Simulation summary

Crystal, Space group, Theory, Result
CaLaFeCrO6, Pc, r2SCAN+U, stiffness coefficient c46 0.8 GPa
monoclinic FeGe, -, r2SCAN, stiffness coefficient c11 184 GPa; stiffness coefficient c12 57.8 GPa; stiffness coefficient c13 63.1 GPa; stiffness coefficient c22 210 GPa; stiffness coefficient c23 53.2 GPa; stiffness coefficient c33 251 GPa
S2Se, "P1, no. 1", r2SCAN+rVV10, stiffness coefficient c45 -1.1 GPa; stiffness coefficient c46 0.0 GPa; stiffness coefficient c56 0.1 GPa
Ag5Al4Ba2Ga, "Amm2, no. 38", r2SCAN, stiffness coefficient c44 30.5 GPa; stiffness coefficient c55 46.4 GPa; stiffness coefficient c66 33.9 GPa
C14H11CdClN4S, "P-1, no. 2", r2SCAN+rVV10, stiffness coefficient c24 -2.0 GPa; stiffness coefficient c25 0.7 GPa; stiffness coefficient c26 3.9 GPa; stiffness coefficient c34 -4.4 GPa; stiffness coefficient c35 4.7 GPa; stiffness coefficient c36 -3.6 GPa
CuMoPd4, "Pmmm, no. 47", r2SCAN, stiffness coefficient c11 339 GPa; stiffness coefficient c12 164 GPa; stiffness coefficient c13 108 GPa; stiffness coefficient c22 270 GPa; stiffness coefficient c23 170 GPa; stiffness coefficient c33 334 GPa
Ba2Pd2Sn, "Fdd2, no. 43", r2SCAN, stiffness coefficient c44 13.8 GPa; stiffness coefficient c55 18.1 GPa; stiffness coefficient c66 25.8 GPa
HfIrZn2, "Pmmn, no. 59", r2SCAN, stiffness coefficient c11 265 GPa; stiffness coefficient c12 134 GPa; stiffness coefficient c13 117 GPa; stiffness coefficient c22 250 GPa; stiffness coefficient c23 123 GPa; stiffness coefficient c33 177 GPa
Ca2SiSe4, Pnma, r2SCAN+rVV10, stiffness coefficient c11 46.5 GPa; stiffness coefficient c12 32.1 GPa; stiffness coefficient c13 26.5 GPa; stiffness coefficient c22 60.8 GPa; stiffness coefficient c23 31.3 GPa; stiffness coefficient c33 80.9 GPa
AuC2GeSc4, "P-6m2, no. 187", r2SCAN, stiffness coefficient c11 197 GPa; stiffness coefficient c12 66.7 GPa; stiffness coefficient c13 71.9 GPa; stiffness coefficient c33 179 GPa; stiffness coefficient c44 50.0 GPa
Au3CuLa4, "Pmm2, no. 25", r2SCAN, stiffness coefficient c11 84.3 GPa; stiffness coefficient c12 53.3 GPa; stiffness coefficient c13 50.7 GPa; stiffness coefficient c22 94.3 GPa; stiffness coefficient c23 56.9 GPa; stiffness coefficient c33 88.7 GPa
Se4SnY5, "I4/m, no. 87", r2SCAN+rVV10, stiffness coefficient c11 171 GPa; stiffness coefficient c12 41.8 GPa; stiffness coefficient c13 20.9 GPa; stiffness coefficient c33 193 GPa; stiffness coefficient c44 26.9 GPa; stiffness coefficient c66 47.2 GPa